HSE06 on r2SCAN geometries predicts that an O atom (bonded to 4 In; 2.68 Å from the defect) at interstitial H (charge -1; as H on metal; nearest metals In at 1.9 Å, In at 2.0 Å, In at 2.7 Å, In at 2.9 Å and In at 3.5 Å) in amorphous In-Ga-Zn oxide (In:Ga:Zn = 4:1:1) (remark: such values missed their lab check; a learned potential made the glass; usually not the lowest form at this charge) has a quadrupole coupling C_Q of ¹⁷O of -2.92 MHz. r2SCAN predicts that an O atom (bonded to 1 Ga and 2 Zn at 1.79 to 1.89 Å) in a-GaZnO (Ga:Zn = 1:1) (defect-free, quenched sample 8) (remark: such values missed their lab check; a learned potential made the glass) has a quadrupole coupling C_Q of ¹⁷O of 4.41 MHz and a field-gradient asymmetry η of 0.32. r2SCAN predicts that an O atom (bonded to 3 Ga; 2.92 Å from the defect) at an O vacancy (charge +2; the missing O was bonded to 2 Ga and 2 Zn; nearest metals Ga at 2.2 Å, Ga at 2.4 Å, Zn at 2.5 Å, Zn at 2.8 Å and Ga at 3.4 Å) in a-GaZnO (Ga:Zn = 5:1) (remark: such values missed their lab check; a learned potential made the glass) has a quadrupole coupling C_Q of ¹⁷O of 5.08 MHz and a field-gradient asymmetry η of 0.30. HSE06 on r2SCAN geometries predicts that an O atom (bonded to 2 In and 2 Zn; 3.36 Å from the defect) at an O vacancy holding one H (charge +1; as H on metal; the missing O was bonded to 1 Ga and 2 Zn; nearest metals Ga at 1.8 Å, Zn at 1.9 Å, Zn at 2.1 Å, Zn at 2.9 Å and Ga at 3.3 Å) in amorphous 2:1:3 indium-gallium-zinc oxide (remark: such values missed their lab check; a learned potential made the glass) has a quadrupole coupling C_Q of ¹⁷O of 1.91 MHz. LAK on r2SCAN geometries gives an O atom (bonded to 2 In and 2 Zn; 2.45 Å from the defect) at an O vacancy with one H 4.1 Å away (charge -1; as H on metal; the missing O was bonded to 1 In and 3 Zn; the metals nearest to the vacant site are In at 1.4 Å, Zn at 1.8 Å, Zn at 2.1 Å, Zn at 2.7 Å and Zn at 3.3 Å) in a-InZnO (In:Zn = 1:3) (remark: such values missed their lab check; a learned potential made the glass; it may ionize in a larger cell; metals trap two of the electrons, and in HSE06 such forms are almost never as stable as charge +1; the sign means little, as η is near 1) a quadrupole coupling C_Q of ¹⁷O of 1.56 MHz. HSE06 on r2SCAN geometries gives an O atom (bonded to 3 In and 1 Zn at 1.93 to 2.31 Å) in a-InZnO (In:Zn = 2:1) (defect-free, quenched sample 8) (remark: such values missed their lab check; a learned potential made the glass) a quadrupole coupling C_Q of ¹⁷O of -1.71 MHz. LAK on r2SCAN geometries gives an O atom (bonded to 1 Ga and 3 Zn; 3.20 Å from the defect) at an O vacancy with one H 3.6 Å away (charge -1; as H on metal; the missing O was bonded to 4 Zn; the metals nearest to the vacant site are Zn at 1.6 Å, In at 1.6 Å, Zn at 1.9 Å, Zn at 3.3 Å and Zn at 3.5 Å) in amorphous In-Ga-Zn oxide (In:Ga:Zn = 1:3:6) (remark: such values missed their lab check; a learned potential made the glass; metals trap two of the electrons, and in HSE06 such forms are almost never as stable as charge +1) a quadrupole coupling C_Q of ¹⁷O of 3.25 MHz. HSE06 on r2SCAN geometries gives an O atom (bonded to 3 Ga; 2.78 Å from the defect) at interstitial H (charge +1; as a hydroxyl; nearest metals Ga at 2.4 Å, Zn at 2.5 Å, Ga at 2.6 Å, Ga at 3.0 Å and Ga at 3.1 Å) in a-GaZnO (Ga:Zn = 2:1) (remark: such values missed their lab check; a learned potential made the glass) a quadrupole coupling C_Q of ¹⁷O of 6.44 MHz. LAK on r2SCAN geometries gives an O atom (bonded to 1 In and 2 Ga; 3.81 Å from the defect) at interstitial H (charge -1; as a hydroxyl; nearest metals Ga at 2.3 Å, Ga at 2.5 Å, In at 2.5 Å, In at 3.2 Å and In at 3.2 Å) in a-InGaO (In:Ga = 1:1) (remark: such values missed their lab check; a learned potential made the glass; metals trap two of the electrons, and in HSE06 such forms are almost never as stable as charge +1; includes a lasting rearrangement of the glass) a quadrupole coupling C_Q of ¹⁷O of 5.42 MHz. LAK on r2SCAN geometries predicts that an O atom (bonded to 2 In and 1 Zn; to 3 In and 1 Zn without the defect; 3.18 Å from the defect) at interstitial H (charge -1; as a hydroxyl; nearest metals Zn at 2.4 Å, Zn at 2.5 Å, In at 2.9 Å, Zn at 3.0 Å and In at 3.1 Å) in a-InZnO (In:Zn = 1:2) (remark: such values missed their lab check; a learned potential made the glass; it may ionize in a larger cell; metals trap two of the electrons, and in HSE06 such forms are almost never as stable as charge +1; includes a lasting rearrangement of the glass) has a quadrupole coupling C_Q of ¹⁷O of 2.39 MHz. r2SCAN predicts that an O atom (bonded to 3 In and 1 Zn; 3.82 Å from the defect) at interstitial H (charge -1; as H on metal; nearest metals In at 1.9 Å, In at 1.9 Å, In at 3.2 Å, In at 3.2 Å and In at 3.5 Å) in a-InZnO (In:Zn = 5:1) (remark: such values missed their lab check; a learned potential made the glass; usually not the lowest form at this charge; includes a lasting rearrangement of the glass) has a quadrupole coupling C_Q of ¹⁷O of -2.15 MHz and a field-gradient asymmetry η of 0.80. r2SCAN gives an O atom (bonded to 3 In; 2.70 Å from the defect) (the lower in coupling of 2 such) at an O vacancy with one H 2.1 Å away (charge -1; as H on metal; the missing O was bonded to 3 In and 1 Zn; the metals nearest to the vacant site are In at 1.6 Å, In at 1.8 Å, Zn at 2.4 Å, In at 2.8 Å and In at 3.5 Å) in amorphous 10:1:1 indium-gallium-zinc oxide (remark: such values missed their lab check; a learned potential made the glass; it may ionize in a larger cell; metals trap two of the electrons, and in HSE06 such forms are almost never as stable as charge +1) a quadrupole coupling C_Q of ¹⁷O of 5.05 MHz and a field-gradient asymmetry η of 0.24. HSE06 on r2SCAN geometries predicts that an O atom (bonded to 2 In and 1 Ga; 3.19 Å from the defect) at interstitial H (charge +1; as a hydroxyl; nearest metals Ga at 2.4 Å, Ga at 2.7 Å, Ga at 2.7 Å, Ga at 3.4 Å and In at 3.5 Å) in amorphous 2:3:1 indium-gallium-zinc oxide (remark: such values missed their lab check; a learned potential made the glass) has a quadrupole coupling C_Q of ¹⁷O of 5.54 MHz. HSE06 on r2SCAN geometries predicts that an O atom (bonded to 3 In and 1 Zn; 3.81 Å from the defect) at interstitial H (charge -1; as H on metal; nearest metals In at 1.8 Å, Zn at 2.6 Å, In at 3.1 Å, Zn at 3.1 Å and Zn at 3.1 Å) in a-InZnO (In:Zn = 1:1) (remark: such values missed their lab check; a learned potential made the glass; usually not the lowest form at this charge) has a quadrupole coupling C_Q of ¹⁷O of 2.92 MHz. HSE06 on r2SCAN geometries gives an O atom (bonded to 3 Ga; 3.64 Å from the defect) at an O vacancy (charge +2; the missing O was bonded to 1 In and 2 Zn; nearest metals Zn at 2.0 Å, In at 2.0 Å, Zn at 2.1 Å, Ga at 3.5 Å and In at 3.7 Å) in amorphous 1:2:1 indium-gallium-zinc oxide (remark: such values missed their lab check; a learned potential made the glass; includes a lasting rearrangement of the glass) a quadrupole coupling C_Q of ¹⁷O of 4.31 MHz. r2SCAN gives an O atom (bonded to 2 Ga and 1 Zn; to 1 In, 2 Ga and 1 Zn without the defect; 3.04 Å from the defect) at interstitial H (charge +1; as a hydroxyl; nearest metals Zn at 2.2 Å, Zn at 2.4 Å, In at 2.6 Å, Zn at 2.6 Å and Ga at 2.9 Å) in amorphous In-Ga-Zn oxide (In:Ga:Zn = 1:3:2) (remark: such values missed their lab check; a learned potential made the glass) a quadrupole coupling C_Q of ¹⁷O of 3.83 MHz and a field-gradient asymmetry η of 0.41. HSE06 on r2SCAN geometries predicts that an O atom (bonded to 2 In and 1 Ga; to 1 In and 2 Ga without the defect; 3.45 Å from the defect) at an O vacancy (charge +2; the missing O was bonded to 3 Ga; nearest metals Ga at 1.8 Å, Ga at 1.9 Å, Ga at 3.3 Å, Ga at 3.5 Å and Ga at 3.6 Å) in amorphous In-Ga oxide (In:Ga = 1:5) (remark: such values missed their lab check; a learned potential made the glass; includes a lasting rearrangement of the glass) has a quadrupole coupling C_Q of ¹⁷O of -3.57 MHz. HSE06 on r2SCAN geometries predicts that an O atom (bonded to 2 In and 1 Ga; 2.82 Å from the defect) at an O vacancy (charge +2; the missing O was bonded to 4 In; nearest metals In at 2.1 Å, In at 2.2 Å, In at 2.4 Å, In at 2.7 Å and In at 3.2 Å) in amorphous In-Ga oxide (In:Ga = 2:1) (remark: such values missed their lab check; a learned potential made the glass; the sign means little, as η is near 1) has a quadrupole coupling C_Q of ¹⁷O of -5.55 MHz. HSE06 on r2SCAN geometries gives an O atom (bonded to 3 In and 1 Ga; to 2 In and 2 Ga without the defect; 3.59 Å from the defect) at an O vacancy holding one H (charge +1; as H on metal; the missing O was bonded to 2 In and 2 Ga; nearest metals Ga at 1.9 Å, In at 2.3 Å, Ga at 2.4 Å, In at 2.5 Å and Ga at 3.4 Å) in a-InGaO (In:Ga = 3:1) (remark: such values missed their lab check; a learned potential made the glass; the structure isn't a minimum in HSE06; includes a lasting rearrangement of the glass) a quadrupole coupling C_Q of ¹⁷O of -3.23 MHz. HSE06 on r2SCAN geometries gives an O atom (bonded to 1 In and 2 Ga; 2.58 Å from the defect) at interstitial H (charge -1; as a hydroxyl; nearest metals Zn at 2.4 Å, Ga at 2.4 Å, Ga at 2.5 Å, Ga at 2.7 Å and In at 2.9 Å) in amorphous 3:2:1 indium-gallium-zinc oxide (remark: such values missed their lab check; a learned potential made the glass; metals trap two of the electrons, and in HSE06 such forms are almost never as stable as charge +1; includes a lasting rearrangement of the glass) a quadrupole coupling C_Q of ¹⁷O of 3.92 MHz. LAK on r2SCAN geometries gives an O atom (bonded to 1 Ga and 2 Zn; to 1 Ga and 3 Zn without the defect; 3.20 Å from the defect) at interstitial H (charge +1; as a hydroxyl; nearest metals Ga at 2.4 Å, Zn at 2.5 Å, Zn at 2.5 Å, Zn at 2.7 Å and Zn at 2.7 Å) in amorphous Ga-Zn oxide (Ga:Zn = 1:2) (remark: such values missed their lab check; a learned potential made the glass; includes a lasting rearrangement of the glass) a quadrupole coupling C_Q of ¹⁷O of 3.38 MHz. r2SCAN predicts that an O atom (bonded to 1 In, 2 Ga and 1 Zn at 1.84 to 2.23 Å) in amorphous 1:4:1 indium-gallium-zinc oxide (defect-free, quenched sample 8) (remark: such values missed their lab check; a learned potential made the glass) has a quadrupole coupling C_Q of ¹⁷O of -3.66 MHz and a field-gradient asymmetry η of 0.31. LAK on r2SCAN geometries predicts that an O atom (bonded to 1 In, 1 Ga and 2 Zn; to 1 Ga and 2 Zn without the defect; 3.21 Å from the defect) at an O vacancy holding one H (charge +1; as H on metal; the missing O was bonded to 1 In and 3 Zn; nearest metals Zn at 1.9 Å, Zn at 2.3 Å, Zn at 2.5 Å, In at 2.8 Å and Zn at 3.8 Å) in amorphous 2:1:2 indium-gallium-zinc oxide (remark: such values missed their lab check; a learned potential made the glass) has a quadrupole coupling C_Q of ¹⁷O of 2.44 MHz. LAK on r2SCAN geometries predicts that an O atom (bonded to 2 In and 2 Ga; to 1 In and 2 Ga without the defect; 2.00 Å from the defect) at an O vacancy with one H 3.6 Å away (charge -1; as H on metal; the missing O was bonded to 1 In and 2 Ga; the metals nearest to the vacant site are In at 1.5 Å, Ga at 1.7 Å, In at 2.5 Å, Ga at 3.0 Å and Ga at 3.3 Å) in amorphous In-Ga oxide (In:Ga = 1:2) (remark: such values missed their lab check; a learned potential made the glass; metals trap two of the electrons, and in HSE06 such forms are almost never as stable as charge +1) has a quadrupole coupling C_Q of ¹⁷O of -2.91 MHz. LAK on r2SCAN geometries gives an O atom (bonded to 1 Ga and 3 Zn; 3.14 Å from the defect) at an O vacancy holding one H (charge -1; as H on metal; the missing O was bonded to 4 Zn; nearest metals Zn at 1.9 Å, Zn at 2.0 Å, Zn at 2.1 Å, Zn at 2.2 Å and Zn at 3.4 Å) in a-GaZnO (Ga:Zn = 1:5) (remark: such values missed their lab check; a learned potential made the glass; it may ionize in a larger cell; metals trap two of the electrons, and in HSE06 such forms are almost never as stable as charge +1) a quadrupole coupling C_Q of ¹⁷O of 2.14 MHz. r2SCAN gives an O atom (bonded to 2 In and 1 Ga; 3.83 Å from the defect) at an O vacancy (charge 0; the missing O was bonded to 3 In and 1 Zn; nearest metals Zn at 1.5 Å, In at 2.1 Å, In at 2.1 Å, In at 2.6 Å and In at 3.5 Å) in amorphous In-Ga-Zn oxide (In:Ga:Zn = 2:1:1) (remark: such values missed their lab check; a learned potential made the glass; it may ionize in a larger cell) a quadrupole coupling C_Q of ¹⁷O of 5.31 MHz and a field-gradient asymmetry η of 0.53. r2SCAN gives an O atom (bonded to 1 Ga and 2 Zn; 3.35 Å from the defect) at interstitial H (charge -1; as a hydroxyl; nearest metals Ga at 2.3 Å, Ga at 2.4 Å, In at 2.8 Å, In at 2.8 Å and Zn at 2.9 Å) in amorphous 1:1:2 indium-gallium-zinc oxide (remark: such values missed their lab check; a learned potential made the glass; it may ionize in a larger cell; metals trap two of the electrons, and in HSE06 such forms are almost never as stable as charge +1; includes a lasting rearrangement of the glass) a quadrupole coupling C_Q of ¹⁷O of 4.42 MHz and a field-gradient asymmetry η of 0.66. r2SCAN predicts that an O atom (bonded to 2 In, 1 Ga and 1 Zn; 3.98 Å from the defect) at interstitial H (charge +1; as a hydroxyl; nearest metals Ga at 2.4 Å, In at 2.6 Å, Ga at 2.6 Å, In at 2.9 Å and In at 2.9 Å) in amorphous 3:1:1 indium-gallium-zinc oxide (remark: such values missed their lab check; a learned potential made the glass) has a quadrupole coupling C_Q of ¹⁷O of -2.18 MHz and a field-gradient asymmetry η of 0.47. HSE06 on r2SCAN geometries predicts that an O atom (bonded to 2 In and 2 Zn; to 1 In and 3 Zn without the defect; 2.92 Å from the defect) at interstitial H (charge -1; as a hydroxyl; nearest metals In at 2.5 Å, In at 2.6 Å, Zn at 2.6 Å, Zn at 2.7 Å and Zn at 2.7 Å) in amorphous 3:1:2 indium-gallium-zinc oxide (remark: such values missed their lab check; a learned potential made the glass; metals trap two of the electrons, and in HSE06 such forms are almost never as stable as charge +1; includes a lasting rearrangement of the glass) has a quadrupole coupling C_Q of ¹⁷O of -3.98 MHz. HSE06 on r2SCAN geometries predicts that an O atom (bonded to 1 In, 1 Ga and 1 Zn at 1.85 to 2.10 Å) in amorphous InGaZnO4 (cooled at 3 K/ps) (defect-free, quenched sample 6) (remark: such values missed their lab check; a learned potential made the glass) has a quadrupole coupling C_Q of ¹⁷O of 5.27 MHz.